Simulation summary

hexagonal PtIrLa (#187) by PBEsol => electronic density of states near the Fermi level (within about 0.2 eV) 0.320 states/eV per atom, ⟨vF⟩ 2.222 10⁵ m/s, VRH shear modulus G 42.58 GPa, Hill-averaged Young's modulus 115.6 GPa, single-crystal elastic constant C11 271.2 GPa, single-crystal elastic constant C12 189.6 GPa